First-principles data

Task: estimate the r2SCAN+rVV10 and r2SCAN result for the thallium aluminum bromide TlAlBr4 (P2/c, no. 13).
Answer: centre of the most intense infrared absorption band 383 cm⁻¹, intensity of the strongest infrared line 204 km/mol, total infrared absorption intensity 892 km/mol and largest ωLO among the polar modes 425 cm⁻¹

Q: What does r2SCAN+U and HSE06 give for Ba2Co(PO4)2 (P2_1/c, no. 14)?
A: The centre of the most intense infrared absorption band is 989 cm⁻¹, the intensity of the strongest infrared line is 1358 km/mol, the total infrared absorption intensity is 8097 km/mol and the largest ωLO among the polar modes is 1167 cm⁻¹.